Q: What does r²SCAN give for an O vacancy near the interface of amorphous SiO2 on amorphous InGaZnO4 (model 2) (3.2 Å into the amorphous InGaZnO4 from interface 1, at a site bonded to 2 Ga + 1 Zn) (remark: one site in one model; shallow levels aren't counted; a nearby site is lower; a lower state of another sort isn't counted; a lower structure may be missing)?
A: The q(EF = E_VBM), a-InGaZnO4 is 2 e and the stable charge state with the Fermi level at the conduction band minimum of a-InGaZnO4 is 0.00 e.